We ran HISS on a vacant oxygen site to which H and F have been added near the boundary between an amorphous SiO2 film and the underlying amorphous InGaZnO4 (model #2) (0.4 angstroms inside the SiO2 (amorphous) from interface 1) (remark: one site in one model; includes a wider rearrangement of the stack; its depth differs with its charge; not checked against measurements) and found that its passivation energy E_pass with H2 and F2 molecules as atom reservoirs, negative for exothermic, at mid-gap E_F of amorphous InGaZnO4 is -7.31 eV and its passivation reaction energy (negative if exothermic) from HF (Fermi level at mid-gap of amorphous InGaZnO4) is -4.27 eV.